{"formula": "protolysis of Ta(C5H5)(CO)4 with PH3 in the gas phase, yielding Ta(PH2)(CO)4 + CpH", "xc": "ωB97X-D3(BJ)", "Ta-C distance (reacting bond in the first reactant) [Å]": 2.39, "Ta-C Mayer bond order (reacting bond in the first reactant)": 1.89, "Hirshfeld charge on the Ta in the first reactant [e]": 0.17, "H-P distance (reacting bond in the second reactant) [Å]": 1.42, "H-P Mayer bond order (reacting bond in the second reactant)": 0.98}